Computed values

pristine TiN(100), ordered monolayer of the alcohol C4H10O (R-OH → RO* + ½ H2, R = butyl), packing density 4.48 molecules/nm², 2 per supercell by optB88-vdW on rev-vdW-DF2 geometries (remark: not checked against measurements) => reaction energy per molecule (from the uncoated surface and the gas, negative if favourable) -1.82 eV
pristine RuO₂(110), ordered monolayer of the amine C8H19N (R-NH2 → RNH2*, R = octyl), packing density 3.4 molecules/nm², 2 per supercell by optB88-vdW on rev-vdW-DF2 geometries (remark: not checked against measurements; r2SCAN+rVV10's magnetism here may be an artefact; without spin, though the layer may be magnetic) => reaction energy per molecule (from the uncoated surface and the gas, negative if favourable) -2.81 eV
Pt(111) (clean surface), ordered monolayer of the phosphonic acid C2H7O3P (R-PO(OH)2 → RPO3H* + ½ H2, R = ethyl), packing density 5 molecules/nm², 1 per supercell by rev-vdW-DF2 (remark: not checked against measurements; includes a rearrangement of the surface) => reaction energy per molecule (from the uncoated surface and the gas, negative if favourable) -0.91 eV, reaction energy per area (from the uncoated surface and the gas, negative if favourable) -4.5 eV/nm²
Ir(111) (clean surface), ordered monolayer of the thiol C11H22S (R-SH → RS* + ½ H2, R = undec-10-enyl), packing density 3.93 molecules/nm², 1 per supercell by r²SCAN+rVV10 on rev-vdW-DF2 geometries (remark: not checked against measurements; a thicker slab probably binds a little more strongly) => reaction energy per molecule (from the uncoated surface and the gas, negative if favourable) -2.78 eV
clean wz-ZnO(101̄0) surface, ordered monolayer of the thiol C6HF5S (R-SH → RS* + H*, R = pentafluorophenyl, H* on a surface anion), packing density 3.98 molecules/nm², 2 per supercell by optB88-vdW on rev-vdW-DF2 geometries (remark: not checked against measurements) => reaction energy per molecule (from the uncoated surface and the gas, negative if favourable) -2.40 eV
bare Re(0001), ordered monolayer of the amine C12H27N (R-NH2 → RNH2*, R = dodecyl), 4.36 molecules per nm², 2 per cell by r²SCAN+rVV10 on rev-vdW-DF2 geometries (remark: not checked against measurements) => reaction energy per molecule (from the uncoated surface and the gas, negative if favourable) -2.04 eV, work function of the uncoated surface 5.17 eV
rutile TiO₂, clean (110) surface, ordered monolayer of the sulfonic acid C8H18O3S (R-SO3H → RSO3* + H*, R = octyl, H* on a surface anion), packing density 5.23 molecules/nm², 2 per supercell by optB88-vdW on rev-vdW-DF2 geometries (remark: not checked against measurements; sensitive to the slab's thickness; not every molecule is bonded to the surface; protons moved, so the layer isn't quite the equation's product) => reaction energy per molecule (from the uncoated surface and the gas, negative if favourable) -2.50 eV
Cu(100) (clean surface), ordered monolayer of the amine C10H6F17N (R-NH2 → RNH2*, R = 1H,1H,2H,2H-perfluorodecyl), packing density 2.25 molecules/nm², 1 per supercell by r²SCAN+rVV10 on rev-vdW-DF2 geometries (remark: not checked against measurements) => reaction energy per molecule (from the uncoated surface and the gas, negative if favourable) -1.84 eV, work function of the uncoated surface 4.65 eV